BLYP predicts that V-phase AlSc2Si2(100) surface (slab thickness = 9.8 Å) (remark: doubtful: it includes the strain energy of another functional's geometry) has a surface energy of 1.08 J/m2. PET-OMat-S (machine-learned potential) gives Co2SnZr2(100) surface (space group P4/mbm, #127) (slab thickness = 10.6 Å) a surface energy of 1.48 J/m2. HSE06 hybrid DFT predicts that Cs2H5N(010) surface (space group Cm, #8) (slab thickness = 4.4 Å) has a surface energy of 0.10 J/m2. WC predicts that HfIn2(001) surface (space group I4_1/amd, #141) (slab thickness = 13.4 Å) (remark: doubtful: it includes the strain energy of another functional's geometry) has a surface energy of 1.35 J/m2. r2SCAN meta-GGA gives the (100) surface of CoNi4Cu5 (space group C2/m) (6.2 Å film) a surface energy of 2.14 J/m2. r2SCAN meta-GGA gives the (311) surface of CaTl3 (space group Pm-3m) (8.6 Å film) (remark: doubtful: the cells may differ in a second way, such as a distortion that only some of them made, so their differences needn't come from the stated change) a surface energy of 0.50 J/m2. DFT (PBEsol) gives Al2MgPt5(100) surface (space group I4/mmm, #139) (slab thickness = 8.0 Å) a surface energy of 1.87 J/m2. r2SCAN+rVV10 predicts that the (100) surface of HfTiC2 (space group Pmmn) (9.5 Å film) (remark: doubtful: it includes the strain energy of another functional's geometry) has a surface energy of 4.06 J/m2. DFT (PBEsol) gives Au2Mg3Pt(101) surface (space group P4/mmm, #123) (slab thickness = 9.1 Å) a surface energy of 1.34 J/m2. BLYP gives Ag4Zn(110) surface (space group C2/m, #12) (slab thickness = 10.2 Å) (remark: doubtful: it includes the strain energy of another functional's geometry) a surface energy of 0.45 J/m2. HSE06 hybrid DFT gives Au3Bi3Sn(10-11) surface (space group R-3, #148) (slab thickness = 13.6 Å) (remark: doubtful: it includes the strain energy of another functional's geometry) a surface energy of 0.24 J/m2. HSE06 hybrid DFT predicts that Cl2F2Fr2Hg(100) surface (space group I4/mmm, #139) (slab thickness = 12.4 Å) has a surface energy of 0.16 J/m2.